Computed values

r2SCAN gives a (100) twist grain boundary (Σ = 5) in copper in its second atomic arrangement a γ_GB of 1.035 J/m², a grain-boundary free volume of 0.430 Å and a RA product of 0.186 fΩ m².
r²SCAN (on a learned potential's structure, mesh ang: 45) gives the Mo Σ13(134) grain boundary a γ_GB of 1.97 J/m².